Simulation summary

tetragonal ZnAuZr2 (space group P4/mmm, tetragonal) by TPSS -> volume 18.8 Å^3/atom